Calculated properties

formula  space group  functional  calculated band gap [eV]
ZnCdMgTe3  P3m1  DFT (r2SCAN)  1.5